Formula; Case; Method; Remark; Lasting energy change of the relaxed slab holding the Xe and whatever left it, at rest, relative to the untouched slab and the free projectile [eV]
dimerized Si(100) (2×1) with a single F chemisorbed on every dimer atom; one impact of a neutral 25 eV Xe atom, θ_i = 0°, b = 1.31 Å from Si at −2.5 Å and 0.63 Å from Si at −3.9 Å relative to the top, T_slab = 0 K; RPBE on r2SCAN geometries; "not checked against measurements; a longer run might end differently; one trajectory, not a mean"; 10.35